BaSi (Pnma), (010) surface, 6.1 Å film by r²SCAN => average DOS within approximately ±0.2 eV of the Fermi level 0.994 states/eV per atom